Computed values

orthorhombic AlK2NaP2 [Ibam, #72] by r2SCAN+rVV10 shifted to the HSE06 gap => refractive index na at 589 nm 2.58, nb(589 nm) 2.58, refractive index for 589 nm light polarised parallel to the c-axis 2.67
tetragonal IrO6RuSn [P4_2nm, #102] by r2SCAN shifted to the HSE06 gap => no(589 nm) 3.16, refractive index for 589 nm light polarised parallel to the c-axis 2.82
monoclinic Au2O11Se4 [C2/c, #15] by r2SCAN shifted to the HSE06 gap => principal refractive index at 589 nm (axis nearly normal to the ab plane) 2.07, nb(589 nm) 2.11, real part of the refractive index at 589 nm with the electric field 4° off the a axis 2.29
rhombohedral NaO2Tl [R-3m, #166] by r2SCAN shifted to the HSE06 gap => no(589 nm) 2.32, refractive index for 589 nm light polarised parallel to the c-axis 2.21
trigonal AcCdIO6 [P312, #149] by r2SCAN shifted to the HSE06 gap => no(589 nm) 1.90, refractive index for 589 nm light polarised parallel to the c-axis 1.87
KLa(CO3)2 [C2/c] by r2SCAN shifted to the HSE06 gap => index of refraction at 589 nm for light polarized 25° from the c-axis 1.56, real part of the refractive index at 589 nm with the electric field 47° off the a axis 1.69, nb(589 nm) 1.70
triclinic F16H4MgSb2 [P-1, #2] by r2SCAN+rVV10 shifted to the HSE06 gap => n(589 nm) at 18° from the b axis 1.41, real part of the refractive index at 589 nm with the electric field 21° off the a axis 1.42, index of refraction at 589 nm for light polarized 17° from the c-axis 1.44
trigonal Cl6NaNpV [P-31c, #163] by r2SCAN+U+rVV10 shifted to the HSE06 gap => no(589 nm) 1.80, refractive index for 589 nm light polarised parallel to the c-axis 1.74
RbCr2F7 [P2/m] by r2SCAN+U shifted to the HSE06 gap => real part of the refractive index at 589 nm with the electric field 44° off the a axis 1.47, nb(589 nm) 1.48, index of refraction at 589 nm for light polarized 31° from the c-axis 1.53
orthorhombic CdRbSe3Sm [Cmcm, #63] by r2SCAN+rVV10 shifted to the HSE06 gap => refractive index na at 589 nm 2.54, nb(589 nm) 2.40, refractive index for 589 nm light polarised parallel to the c-axis 2.54
monoclinic AlNa3O6Sc2 [C2/m, #12] by r2SCAN shifted to the HSE06 gap => n(589 nm, E ⊥ ab) 1.74, refractive index na at 589 nm 1.84, nb(589 nm) 1.84
triclinic P2S6V [P1, #1] by r2SCAN+rVV10 shifted to the HSE06 gap => real part of the refractive index at 589 nm with the electric field 19° off the a axis 2.48, n(589 nm) at 27° from the b axis 2.59, index of refraction at 589 nm for light polarized 18° from the c-axis 2.95
CaMgBiI [R-3m] by r2SCAN shifted to the HSE06 gap+SOC => no(589 nm) 3.32, refractive index for 589 nm light polarised parallel to the c-axis 3.10
trigonal Cs3LuO6Sb2 [P-3m1, #164] by r2SCAN shifted to the HSE06 gap => no(589 nm) 1.98, refractive index for 589 nm light polarised parallel to the c-axis 1.89
triclinic NaBaP3O9·3H2O [P-1, #2] by r2SCAN shifted to the HSE06 gap => n(589 nm) at 40° from the b axis 1.52, index of refraction at 589 nm for light polarized 17° from the c-axis 1.53, real part of the refractive index at 589 nm with the electric field 32° off the a axis 1.56
monoclinic GeLa2NiO6 [C2/m, #12] by r2SCAN+U shifted to the HSE06 gap => n(589 nm) nearly ⊥ bc 2.11, nb(589 nm) 2.12, index of refraction at 589 nm for light polarized 3° from the c-axis 2.16
Sr2GeSb2 [P21/c] by r2SCAN+rVV10 shifted to the HSE06 gap => principal refractive index at 589 nm (axis nearly normal to the ab plane) 3.45, real part of the refractive index at 589 nm with the electric field 10° off the a axis 3.69, nb(589 nm) 3.64
monoclinic FGdMoO4 [P2_1/c, #14] by r2SCAN shifted to the HSE06 gap => index of refraction at 589 nm for light polarized 30° from the c-axis 1.97, real part of the refractive index at 589 nm with the electric field 53° off the a axis 2.02, nb(589 nm) 2.03
rhombohedral AcRbS2 [R-3m, #166] by r2SCAN+rVV10 shifted to the HSE06 gap => no(589 nm) 2.17, refractive index for 589 nm light polarised parallel to the c-axis 2.06
triclinic Ac2BiIrO8 [P-1, #2] by r2SCAN shifted to the HSE06 gap => real part of the refractive index at 589 nm with the electric field 25° off the a axis 2.18, n(589 nm) at 38° from the b axis 2.52, index of refraction at 589 nm for light polarized 4° from the c-axis 2.69
monoclinic LaSnTe3 [C2/m, #12] by r2SCAN+rVV10 shifted to the HSE06 gap => real part of the refractive index at 589 nm with the electric field 16° off the a axis 4.21, nb(589 nm) 4.21, index of refraction at 589 nm for light polarized 31° from the c-axis 5.22
monoclinic C8H4Cu2IN5 [C2/c, #15] by r2SCAN+rVV10 shifted to the HSE06 gap => principal refractive index at 589 nm (axis nearly normal to the ab plane) 2.10, nb(589 nm) 2.12, real part of the refractive index at 589 nm with the electric field 5° off the a axis 2.34
orthorhombic C12H8N2O6S [Pmn2_1, #31] by r2SCAN+rVV10 shifted to the HSE06 gap => refractive index na at 589 nm 1.88, nb(589 nm) 1.94, refractive index for 589 nm light polarised parallel to the c-axis 1.86
monoclinic AsClEuO2 [P2_1/m, #11] by r2SCAN shifted to the HSE06 gap => n(589 nm) nearly ⊥ bc 1.97, index of refraction at 589 nm for light polarized 5° from the c-axis 2.16, nb(589 nm) 2.23